r²SCAN predicts that monoclinic Sc3NiPd (P21/m) has a hyperbolic bandwidth of 0.00 eV and an avg. Im ε_inter for λ from 800 to 2500 nm of 33.

r²SCAN gives SrLaIr2Ga2 (P-3m1) a hyperbolic bandwidth of 0.00 eV and an avg. Im ε_inter for λ from 800 to 2500 nm of 29.

r²SCAN predicts that tetragonal Sc5Pt4Cu (P4/mmm) has a hyperbolic bandwidth of 0.00 eV and an avg. Im ε_inter for λ from 800 to 2500 nm of 28.

r²SCAN predicts that rhombohedral LaCo2Zn (R3m) has a hyperbolic bandwidth of 0.00 eV and an avg. Im ε_inter for λ from 800 to 2500 nm of 31.

r²SCAN predicts that tetragonal NdGa2Al2 (I4/mmm) has a hyperbolic bandwidth of 0.00 eV and an avg. Im ε_inter for λ from 800 to 2500 nm of 35.

r2SCAN+rVV10 gives rhombohedral SrCa2P (R-3m) a hyperbolic bandwidth of 0.00 eV and an avg. Im ε_inter for λ from 800 to 2500 nm of 15.

r²SCAN gives Ca2MgCu2 (C2/c) a hyperbolic bandwidth of 0.00 eV and an avg. Im ε_inter for λ from 800 to 2500 nm of 41.

r²SCAN gives orthorhombic SrAgGa3 (Cmcm) a hyperbolic bandwidth of 0.00 eV and an avg. Im ε_inter for λ from 800 to 2500 nm of 36.